Q: What does GGA-PBEsol give for Mo2GaC MAX phase (space group No. 194) (+2% uniaxial strain along [1-100])?
A: The lowest ω_opt(Γ) (< 0 if imaginary) is 81.83 cm-1.

Task: estimate the LDA result for KCuC2 (space group No. 123).
Answer: lowest ω_opt(Γ) (< 0 if imaginary) 60.13 cm-1

Q: What does GGA-PBEsol give for Hf4N (space group Pm-3m) (-2.25% uniaxial strain along [001])?
A: The lowest ω_opt(Γ) (< 0 if imaginary) is 117.9 cm-1.

Task: estimate the GGA-PBEsol result for BaCu2As2 (space group P4/nmm) (+1.2% shear strain between [001] and [100]).
Answer: lowest ω_opt(Γ) (< 0 if imaginary) 52.44 cm-1

Task: estimate the GGA-PBEsol result for SnHf2SiO8 (space group No. 71).
Answer: lowest ω_opt(Γ) (< 0 if imaginary) 42.41 cm-1, relative permittivity εr (electronic contribution, averaged over directions) 4.546, average κL at room temperature 11.91 W/(m K), average κL at room temperature (isotopically pure) 12.03 W/(m K) and n_avg (long-wavelength limit, mean over directions) 2.132

As measured, LiHF2 (R-3m) has a refractive index of 1.319 (at 589 nm, middle principal value).
Task: estimate the r²SCAN result for LiHF2 (space group No. 166).
Answer: lowest ω_opt(Γ) (< 0 if imaginary) 163.1 cm-1, relative permittivity εr (electronic contribution, averaged over directions) 1.879, n_avg (long-wavelength limit, mean over directions) 1.371 and double refraction (ne − no) 0.097

Q: What does r²SCAN give for In2Al3As2Sb3 (space group No. 160)?
A: The lowest ω_opt(Γ) (< 0 if imaginary) is 35.62 cm-1.

Q: What does r²SCAN give for Ti4PtCu (space group No. 123)?
A: The lowest ω_opt(Γ) (< 0 if imaginary) is 95.06 cm-1.